First-principles data

freestanding ZrO₂ membrane with (001) faces and 6 cation layers, derived from the monoclinic P21/c polymorph, 2×1 cell, bare, 1 Ti_Zr per 54 Å² cell, dopants in the second cation layer by one-shot HSE06 on r²SCAN+rVV10 orbitals and geometries (remark: not checked against measurements) → solution energy with chemical potentials set by rutile TiO₂ and m-ZrO₂ 0.025 eV per Ti